{"compound": "decomposition of adsorbed CHCCHCCO to adsorbed CHCCHC and adsorbed CO on the Rh(100) surface", "method": "harmonic transition-state theory on rev-vdW-DF2", "remark": "this method missed its lab check on barriers", "log10 of the forward rate coefficient in s⁻¹ at 200 °C": 8.1, "log10 of the forward rate coefficient in s⁻¹ at 300 °C": 9.0, "log10 of the forward rate coefficient in s⁻¹ at 400 °C": 9.6, "base-10 logarithm of the per-site reverse rate constant in s⁻¹ at 300 °C and unit coverages": 1.0, "log₁₀ of the surface reaction probability per collision from the gas phase at 300 °C": 0.0}
{"compound": "gas-phase abstraction Co(Me-amd)2 + OH → Co(CH3NC(CH2)NCH3)(Me-amd) + H2O", "system": "Me-amd: N,N'-dimethylacetamidinate", "method": "transition-state theory with Eckart tunneling on ωB97M-V//ωB97X-D3(BJ)", "remark": "not checked against measurements; overstated, as the saddle lies below the reactants", "log₁₀ of the second-order rate constant (cm³ molecule⁻¹ s⁻¹) in the infinite-pressure limit at 100 °C": -9.3, "log₁₀ of the second-order rate constant (cm³ molecule⁻¹ s⁻¹) in the infinite-pressure limit at 200 °C": -9.7, "log₁₀ of the second-order rate constant (cm³ molecule⁻¹ s⁻¹) in the infinite-pressure limit at 300 °C": -10.2, "log₁₀ of the second-order rate constant (cm³ molecule⁻¹ s⁻¹) in the infinite-pressure limit at 400 °C": -10.5}
{"compound": "amorphous In-Ga-Zn oxide (In:Ga:Zn = 2:1:2)", "system": "O atom (bonded to 3 In; 2.59 Å from the defect) at an O vacancy holding two H (charge 0; as two H on metals; the missing O was bonded to 3 In and 1 Zn; nearest metals In at 2.0 Å, Zn at 2.1 Å, In at 2.2 Å, In at 2.3 Å and Zn at 3.6 Å)", "method": "DFT (r2SCAN)", "remark": "such values missed their lab check; a learned potential made the glass", "electric quadrupole coupling constant C_Q of the O-17 nucleus [MHz]": 4.18, "electric field gradient asymmetry parameter": 0.15}
{"compound": "MgO", "space_group": "Fm-3m", "system": "Zr on Mg's site, charge +1, spin 1/2, about D4h symmetry, nucleus: Mg with 6 O at 2.07 to 2.14 Å, 3.02 Å from the atom with the most spin, mean of 4 alike", "method": "PBEsol on HSE06 geometries", "remark": "the isotropic part lacks core polarization", "²⁵Mg isotropic hyperfine coupling constant [MHz]": -0.04, "²⁵Mg axial hyperfine parameter b (A∥ = a + 2b) [MHz]": -0.20}
{"compound": "Ge(100)-(2×1), with one H on each dimer atom, after replacing 6.3 H per nm² by Br", "system": "removal of one surface atom as GeBr4(g), 1.28 nm² cell", "method": "rev-vdW-DF2//r²SCAN+rVV10", "remark": "not checked against measurements; an upper bound", "removal energy of the most easily removed site found, with surface species providing any ligands [eV]": 3.87}
{"compound": "substitutional Ni on the Ru site at the Σ7(321)[-111] symmetric tilt grain boundary in CsCl-type RuAl", "system": "solute coverage 1.0 atoms/nm²", "method": "RPBE", "remark": "not checked against measurements", "E_seg at the most stable site vs. the same site type in bulk RuAl (negative if bound) [eV]": -0.45}
{"compound": "gas-phase abstraction reaction between Al(N(CH3)2)3 and bromine atoms producing Al(CH3NCH2)(N(CH3)2)2 plus HBr", "method": "collision-limit rate theory on PBE0-D3(BJ)//ωB97X-D3(BJ)", "remark": "no saddle was found, and the real rate may be far lower; the pair may be trapped as a complex", "log10 k∞ at 100 °C (upper limit, k∞ in cm³ molecule⁻¹ s⁻¹)": -9.5, "log10 k∞ at 200 °C (upper limit, k∞ in cm³ molecule⁻¹ s⁻¹)": -9.5, "log10 k∞ at 300 °C (upper limit, k∞ in cm³ molecule⁻¹ s⁻¹)": -9.4, "log10 k∞ at 400 °C (upper limit, k∞ in cm³ molecule⁻¹ s⁻¹)": -9.4}
{"compound": "unsupported (010) nanosheet comprising 6 cationic layers of orthorhombic Pbcn-HfO2", "system": "hkl in the 4.9 × 5.7 × 5.2 Å cell setting, 2 H2O/25 Å² adsorbed on each face", "method": "r²SCAN+rVV10", "remark": "this method missed its lab check; it may have no barrier to the lower form; only metastable", "specific surface energy (mean of both faces, relative to the crystal and free H2O at 0 K) [J/m²]": -0.10, "E_ads per H2O on the clean slab (negative if exothermic) [eV]": -1.465}
{"compound": "hydroxylated (0001) surface of α-quartz SiO2 with 9.7 geminal Si-OH groups per nm²", "system": "etch step (*O)SiF3 + H(g) → *O• + SiHF3(g) (H• breaking the last Si-O back bond, from the Si side; once the site has reacted with 1 HF), 1.44 nm² supercell", "method": "HSE06-D3(BJ)//r²SCAN+rVV10 with a CCSD(T) cluster correction", "remark": "not checked against measurements", "binding energy of the reactant to the surface (negative if bound) [eV]": 0.00, "E_rxn (non-interacting products minus non-interacting reactants) [eV]": 2.18, "reaction energy before product desorption (relative to isolated reactants) [eV]": 1.80, "desorption energy E_des of the volatile product [eV]": 0.39}
{"compound": "hydroxylated monoclinic ZrO2(-111), with 4.5 bridging OH per nm²", "system": "C atom (bonded to 3 H and C) of intact adsorbed butanal, coverage 0.75 per nm²", "method": "r²SCAN ΔSCF on r²SCAN+rVV10 geometries", "remark": "its lab check passed, but had no case like this; a bond of the surface opens", "C 1s core-level binding energy (CLBE, from the surface's pre-adsorption vacuum level, aligned to one measured peak) [eV]": 289.95}
{"compound": "cubic ordered In0.25Al0.75P", "space_group": "No. 215", "system": "K on the In site (K_In), ordered phase of the alloy", "method": "hybrid DFT (HSE06)", "shortest K–P separation, defect charge +3 [Å]": 3.04, "distance of the K atom from the lattice site, charge +3 [Å]": 0.94, "shortest K–P separation, defect charge +1 [Å]": 2.85, "distance of the K atom from the lattice site, charge +1 [Å]": 0.59, "shortest K–P separation, defect charge 0 [Å]": 2.81, "distance of the K atom from the lattice site, charge 0 [Å]": 0.57}
{"compound": "atomic Ru adsorbed on Ru/Si-terminated CsCl-type RuSi(110) precovered with 12.3 Si per nm²", "system": "0.97 nm² cell", "method": "rev-vdW-DF2", "remark": "this method missed its lab check on clean surfaces; the surface itself rearranges", "formation energy relative to Ru(s) [eV]": -0.39, "adsorption energy difference from the bare surface (positive if weaker) [eV]": -2.25}
{"compound": "H at an interstitial site near the interface between (0001)-oriented 4H-SiC and its Al2O3 overlayer", "system": "Al2O3/4H-SiC interface 2 (C face, (000-1)), 5.1 Å into the 4H-SiC, bonded to 1 C and 1 Si for q = +1, to 3 Si for q = -1", "method": "hybrid DFT (HSE06)", "remark": "one site in one model", "total spin moment in charge state +1 [Bohr magnetons]": 0.00, "nearest-neighbor distance of the H atom, to C, charge state +1 [Å]": 1.110, "intrinsic atomic orbital (IAO) partial charge of H in charge state +1 [e]": 0.26}
{"compound": "tetragonal Hf1 O4 Si1", "space_group": "No. 141", "system": "P–N defect pair (P_Si–N_O), global-minimum configuration found for each charge state", "method": "DFT (r2SCAN)", "remark": "not checked against measurements", "E(0/2−) - E_VBM [eV]": 5.33, "pressure derivative of the (0/-2) level position above the valence-band maximum [meV/GPa]": 28, "d[EC − ε(0/-2)]/dP [meV/GPa]": -3}
{"compound": "non-crystalline Ga2O3", "system": "reaction Ga-O + H2S → Ga-SH + H-O of one molecule with one Ga-O bond, one bond selected for low ETS, r = 1.91 Å, CN(attacked Ga) = 5 O, CN(leaving O) = 3 Ga, θ(Ga–O–Ga) = 120° and 121° relative to the bond", "method": "r²SCAN on r²SCAN+rVV10 geometries", "remark": "not checked against measurements; a learned potential made the glass; the search is unsure in glasses with a metal", "energy of the pre-reaction complex relative to the gas-phase molecule and the bare glass [eV]": 0.40}
{"compound": "bare GaN(10-10) surface", "system": "ordered monolayer of the sulfonic acid C10H5F17O3S (R-SO3H → RSO3* + H*, R = 1H,1H,2H,2H-perfluorodecyl, H* on a surface anion)", "method": "BEEF-vdW on rev-vdW-DF2 geometries", "remark": "not checked against measurements; a small difference, which magnifies errors", "incremental reaction energy per added molecule (2.03 → 2.43 nm⁻², negative if exothermic) [eV]": -3.9, "incremental reaction energy per added molecule (2.43 → 3.04 nm⁻², negative if exothermic) [eV]": -5.4}
{"compound": "Si(OSiH3)F2–OSiH3 + H3O⁺(aq) (Si–O acid hydrolysis, SiO2 cluster model)", "system": "plus 2 explicit H2O, etchant conc. 1 M, proceeding associatively", "method": "r²SCAN-D4/SMD//B3LYP-D4", "remark": "this method missed its lab check; probably too high, as the hydronium must stay beside the bond", "free energy of the third transition state (Si-O bond breaking with hydrogen transfer) with respect to the isolated reactants at 25 °C [kJ/mol]": 83.6, "Gibbs energy ΔG of the post-reactive complex relative to the reactants at infinite separation (25 °C) [kJ/mol]": 51.1}
{"compound": "zinc blende AlN with C on 2.08% of the anion sites and O on 2.08% of the anion sites", "system": "stress-free, Al48CN46O cell", "method": "HSE06 on r²SCAN+rVV10 geometries", "remark": "not checked against measurements", "valence band offset relative to the wurtzite phase (anion-aligned) [eV]": 0.27, "CBM relative to wurtzite CBM (aligned at the anions) [eV]": -1.26}
{"compound": "the reaction Ru(cymene)(chd)* → Ru(cymene)* + chd* on Ru(0001) precovered with 5.7 CO per nm²", "system": "1.59 nm² cell, chd: 1,3-cyclohexadiene, cymene: p-cymene", "method": "r²SCAN+rVV10//rev-vdW-DF2", "remark": "the same calculation in rev-vdW-DF2 missed its lab check on clean surfaces' barriers; the barrier may be too high, as the path starts above the reactants' lowest state; the path may rise further; any barrier to entering the layer is left out; only an estimate, as no saddle converged", "Ea,app (from the gas-phase reactant) [eV]": -0.84}
{"compound": "the aqueous conversion of [Y(C6H4O2)2(H2O)4]⁻ (dodecahedral, singlet, ligand bound by 4 phenolic O) to [Y(C6H4O2)2(H2O)3]⁻ (pentagonal bipyramidal, singlet, ligand bound by 4 phenolic O)", "system": "balanced by liquid water; ligand, in any protonation state: catecholate", "method": "ωB97M-V/SMD//B3LYP-D4 with 12 explicit outer waters and a learned potential's vibrations", "remark": "not checked against measurements; unsure by about 10 kJ/mol", "ΔG⦵ at 25 °C [kJ/mol]": 8.0}
{"compound": "threefold-coordinated Si (three Si neighbours) with added NH2, close to the interface of Al2O3 on Si(001)", "system": "0.9 Å inside the Si from interface 1, where its top (001) surface meets Al2O3", "method": "DFT (r2SCAN)", "remark": "one site in one model; the site was built around H, so may be tight; a lower structure may be missing; the passivant also bonds to other atoms; its depth differs with its charge; not checked against measurements", "passivation reaction energy (negative = exothermic) with N2 and H2 molecules as reservoirs, EF at mid-gap of Si [eV]": -2.20, "passivation energy with NH3, releasing 1/2 H2 (negative if exothermic, Fermi level at Si midgap) [eV]": -1.21}
{"compound": "a bilayer of GaSe-type GaInS2 (S-In-Ga-S from the bottom) on SnSe2 in AbC BaaB stacking", "system": "sites lettered from the bottom, anions in capitals, strained to a common lattice", "method": "rev-vdW-DF2 with spin-orbit coupling", "remark": "not checked against measurements", "calculated band gap Eg [eV]": 0.52}
{"compound": "extra Ni atom in organosilicate glass (SiCOH) with CH2 as a quarter of its bridges", "system": "charge state q = 0, arithmetic mean over cells", "method": "DD-PBE0 on r²SCAN geometries", "remark": "not checked against measurements; the glass is a bond-switching model", "migration barrier over 10 Å from the lowest-energy site [eV]": 1.55}
{"compound": "free-standing (-111) slab of monoclinic (P21/c) HfO2 with 6 cation layers", "system": "2×1 cell, bare, 2 La on Hf sites and 1 O vacancy per 87 Å² cell, dopants in the middle layers", "method": "one-shot HSE06 on r²SCAN+rVV10 orbitals and geometries", "remark": "not checked against measurements", "solution energy (hexagonal La2O3 consumed, monoclinic HfO2 formed) [eV per La]": 1.177}